First-principles data

crystal & symmetry & system & functional & remark & γ$_{surf}$ [J m⁻²] \\
\hline
Pd$_{2}$CuIn$_{4}$ & #166 & (10$\bar{1}$1) surface, 10.9 Å film & HSEsol & doubtful: it includes the strain energy of another functional's geometry & 0.8 \\
Li3BrI2 & Imm2 & (100) surface, 10.9 Å film & HSE06 & - & 0.1 \\
Nb$_{3}$N$_{2}$ & #167 & (10$\bar{1}$1) surface, 6.5 Å film & PBEsol & - & 2.7 \\
hafnium dioxide & #60 & (100) surface, 9.8 Å film & r²SCAN+D3(BJ) & - & 2.3 \\
BaSrPt$_{2}$Ga$_{2}$ & #164 & (11$\bar{2}$0) surface, 6.5 Å film & PBEsol & - & 0.9 \\
RuNi$_{4}$Al$_{5}$ & #12 & (100) surface, 17.8 Å film & PBEsol & - & 2.1 \\
θ-CuGa$_{2}$ & - & (001) surface, 11.5 Å film & HSE06 & doubtful: it includes the strain energy of another functional's geometry & 1.0 \\
BaIrIn$_{2}$ & #63 & (110) surface, 4.1 Å film & HSE06 & doubtful: it includes the strain energy of another functional's geometry & 0.7 \\
AuAsTe & #2 & (100) surface, 11.8 Å film & rev-vdW-DF2 & doubtful: it includes the strain energy of another functional's geometry & 0.5 \\
CaIrB & #12 & (100) surface, 3.5 Å film & PBEsol & - & 1.8 \\
TiCu$_{8}$ & #139 & (100) surface, 7.7 Å film & OFR2 & doubtful: it includes the strain energy of another functional's geometry & 1.7 \\
Ca$_{4}$La$_{2}$As$_{3}$O$_{2}$ & #139 & (101) surface, 13.3 Å film & SevenNet-0 (machine-learned potential) & - & 0.5 \\
Y$_{2}$RhSi$_{2}$ & #12 & (010) surface, 4.2 Å film & HSE06 & doubtful: it includes the strain energy of another functional's geometry & 1.7 \\
Tl$_{4}$SSe & #12 & (010) surface, 4.4 Å film & HSE06 & doubtful: it includes the strain energy of another functional's geometry & 0.2 \\
V10Mn & C2/m & (100) surface, 6.9 Å film & OFR2 & doubtful: it includes the strain energy of another functional's geometry & 3.0 \\
Pd$_{3}$Cu$_{7}$ & #12 & (100) surface, 19.3 Å film & MEAM (force field) & - & 1.7 \\
HfZr$_{4}$CN$_{4}$ & #44 & (010) surface, 4.6 Å film & HSE06 & doubtful: it includes the strain energy of another functional's geometry & 1.7 \\
CoPt$_{2}$Ni$_{2}$Si$_{4}$ & #156 & (11$\bar{2}$0) surface, 7.8 Å film & BEEF-vdW & doubtful: it includes the strain energy of another functional's geometry & 1.4 \\
SrAu$_{2}$Al$_{2}$ & #139 & (100) surface, 4.3 Å film & PBEsol & - & 1.1 \\
tetratantalum hafnium pentacarbide & #87 & (001) surface, 8.9 Å film & r²SCAN & - & 1.7 \\
Sr$_{2}$Bi$_{3}$ & #52 & (001) surface, 6.6 Å film & HSE06 & doubtful: it includes the strain energy of another functional's geometry & 0.6 \\
Al$_{3}$B$_{2}$As$_{5}$ & #44 & (100) surface, 3.7 Å film & HSE06 & - & 0.6 \\
HgGaSbTe & #160 & (11$\bar{2}$0) surface, 8.9 Å film & MS0 & doubtful: it includes the strain energy of another functional's geometry & 0.3 \\
La$_{2}$RhPdGe$_{4}$ & #38 & (110) surface, 7.7 Å film & r²SCAN & - & 1.2 \\
MgPb$_{4}$S$_{2}$Se$_{3}$ & #160 & (11$\bar{2}$0) surface, 6.2 Å film & HSE06 & doubtful: the cells may differ in a second way, such as a distortion that only some of them made, so their differences needn't come from the stated change & 0.5 \\
Co$_{2}$AgCu & #139 & (100) surface, 8.9 Å film & HSE06 & doubtful: it includes the strain energy of another functional's geometry & 1.2 \\
AlB2-type hafnium diboride & - & (11$\bar{2}$0) surface, 10.9 Å film & PBEsol & - & 4.0 \\
CoMnS$_{3}$ & #11 & (100) surface, 22.6 Å film & PET-OMat-S (machine-learned potential) & - & 0.5 \\
Ge$_{3}$SiC$_{4}$ & #8 & (010) surface, 6.5 Å film & MACE-MPA-0 (machine-learned potential) & - & 0.5 \\
rhodium diantimonide & #14 & (001) surface, 9.0 Å film & PBEsol & - & 1.0 \\
MnNi3 & P63/mmc & (0001) surface, 4.0 Å film & r²SCAN+rVV10 & - & 2.4 \\
Ru$_{3}$PtGa$_{4}$ & #166 & (10$\bar{1}$0) surface, 3.7 Å film & PBEsol & - & 2.1 \\